Formula & Symmetry & Case & Functional & Remark & Result \\
\hline
alpha-quartz silicon dioxide & - & $\mathrm{F_{O}}$–$\mathrm{Sn_{Si}}$ pair, total spin moment of 0 μB in the +1 charge state and 1 μB in the 0 charge state, with a metastable structure in the +1 charge state & hybrid DFT (HSE06) & it has rearranged away from the named sites; such values missed their lab check & emission width at 0 K (electron capture at charge +1) 0.56 eV; emission width at 0 K (hole capture at charge 0) 0.55 eV \\
niobium monoarsenide (NbAs) & I4$_1$md, #109 & free-standing (112) nanofilm (thickness 1.13 nm), 10 atomic layers thick, different top and bottom surfaces, ordered adsorption of O (3.2 atoms/nm²) on the Nb-terminated top only, conduction along [11$\bar{1}$] at 300 K & PBEsol + non-self-consistent spin-orbit coupling on rescaled r2SCAN geometries & not checked against measurements; functionals differ widely on its moments & ballistic conductance per width (Fermi level shifted by -0.2 eV) 1.22 G₀/nm; ballistic conductance per width (Fermi level shifted by -0.1 eV) 2.25 G₀/nm; ballistic conductance per width (Fermi level shifted by +0.1 eV) 2.10 G₀/nm; ballistic conductance per width (Fermi level shifted by +0.2 eV) 2.69 G₀/nm \\
niobium(IV) carbide (NbC) & Fm$\bar{3}$m, #225 & Si diffusing by the vacancy mechanism, substitutional on the Nb site, paired with a Nb vacancy, chemical potentials limited by the elemental phases or spontaneous vacancy formation, competing compounds neglected & DFT (r2SCAN) & this method missed its lab check; diffusion in real samples may be far faster & activation energy of diffusion with equilibrium vacancies (Nb-rich) 6.89 eV; activation energy of diffusion with equilibrium vacancies (C-rich) 6.82 eV \\
the reactant complex of the gas-phase abstraction V(N(CH3)2)4 + H → V(CH3NCH2)(N(CH3)2)3 + H2 & - & triplet & ωB97X-D3(BJ) & - & C-H distance (bond that the reaction breaks) 1.10 Å; C-H Mayer bond order (bond that the reaction breaks) 0.94; H-H distance (bond that the reaction forms) 2.91 Å; H-H Mayer bond order (bond that the reaction forms) 0.00 \\
interstitial H near the interface of Al2O3 on As-terminated GaAs(001) & - & 3.5 Å into the amorphous Al2O3 from interface 2, the lower As-terminated (001) face of GaAs against Al2O3, bonded to 1 O at charge +1, bonded to 1 Al at charge -1 & HISS & one site in one model; shallow levels aren't counted; its depth differs with its charge & stable charge with the Fermi level at the VBM of GaAs 1 e; stable charge with the Fermi level at the CBM of GaAs -1 e \\
Cl substituting for Si at the coincidence interface of Si-terminated CoSi2(111) with Ta-terminated WC-type TaN(0001) & - & one solute atom per 0.86 nm², matched at 7:12 surface cells, rotated by 10.9°, TaN strained by -2.2% and -2.2% & DFT (r2SCAN) & this method missed its lab check; an idealized interface, with no sites tried inside the TaN; the conductor would break within itself first & Rice-Wang change in the work of separation per solute atom (negative if embrittling) (solute on the TaN fracture surface) -3.69 eV; change in the work of separation per area (solute on the TaN fracture surface) -0.69 J/m² \\
hydrogen interstitial in a-SnO$_2$ & - & Δμ = 0 relative to ½H$_2$, E$_F$ = CBM, sample 1 with 156 atoms & DD-PBE0 & a learned potential made the glass; not checked against measurements; includes a lasting rearrangement of the glass & formation energy at the most stable site (charge -1, as a hydroxyl beside two trapped electrons) -0.98 eV \\
gaseous TePhCl & - & name: chloro(phenyl)tellurium & G0W0@ωB97X-D3(BJ)//ωB97X-D3(BJ) & not checked against measurements & binding energy of occupied level 2 (counted from the highest, with levels of like energy grouped) 9.6 eV; binding energy of occupied level 3 (counted from the highest, with levels of like energy grouped) 10.5 eV; binding energy of occupied level 4 (counted from the highest, with levels of like energy grouped) 11.8 eV; binding energy of occupied level 5 (counted from the highest, with levels of like energy grouped) 12.0 eV; binding energy of occupied level 6 (counted from the highest, with levels of like energy grouped) 12.6 eV; binding energy of occupied level 7 (counted from the highest, with levels of like energy grouped) 12.7 eV \\